r2SCAN+rVV10 gives tetragonal TaNb₄MoAl₂ (space group #115) a heat of formation of -0.2 eV per atom.
r2SCAN+rVV10 predicts that rhombohedral Ba₃Cd₂O₃Se₂ (space group #160) has a proportion of oxygen p states at the valence band edge of 70 %.
DFT (r2SCAN) gives orthorhombic MgRuB (space group #70) a calculated bandgap of 0.0 eV.
DFT (r2SCAN) predicts that orthorhombic ThU₂O₆ (space group #71) has a heat of formation of -3.8 eV per atom.